First-principles data

| Compound | Space group | Functional | Result |
|---|---|---|---|
| RbThIr<sub>3</sub>Ge<sub>3</sub> | P4/nmm, no. 129 | r2SCAN+rVV10 | volumetric mass density 10.03 g cm⁻³; formation energy ΔE<sub>cp</sub> relative to the most competing phases 67 meV/atom; cohesive energy E<sub>c</sub> 5.87 eV per atom; DOS(E<sub>F</sub>) 0.35 per eV per atom |
| ZrMoO<sub>4</sub> | I4<sub>1</sub>/amd, no. 141 | r2SCAN+U | volumetric mass density 6.60 g cm⁻³; formation energy ΔE<sub>cp</sub> relative to the most competing phases 46 meV/atom |
| Pt<sub>6</sub>Si<sub>2</sub>As | I4/mmm, no. 139 | r2SCAN meta-GGA | enthalpy of formation -0.57 eV per atom |
| TaMo<sub>5</sub>HTe<sub>6</sub>Se<sub>2</sub> | P3<sub>1</sub>, no. 144 | r2SCAN meta-GGA | rigidity modulus 17 GPa; Young's modulus (Y) 44 GPa |
| Sr<sub>3</sub>PbSe<sub>4</sub> | Pm-3m, no. 221 | r2SCAN+rVV10 | volumetric mass density 5.43 g cm⁻³; formation energy ΔE<sub>cp</sub> relative to the most competing phases -1 meV/atom; cohesive energy E<sub>c</sub> 4.43 eV per atom |
| NaGdCd<sub>10</sub>O<sub>8</sub>S<sub>4</sub> | P1, no. 1 | r2SCAN meta-GGA | calculated VBM–CBM gap 0.83 eV |
| LiCu<sub>5</sub>Mg<sub>3</sub>Zn<sub>4</sub>Al<sub>4</sub>Se<sub>16</sub> | P1, no. 1 | r2SCAN meta-GGA | ion-clamped dielectric constant (r²SCAN) 6.26 |
| Ba<sub>7</sub>CuFe<sub>8</sub>As<sub>16</sub>O<sub>44</sub> | Amm2, no. 38 | r2SCAN+U | enthalpy of formation -1.89 eV per atom |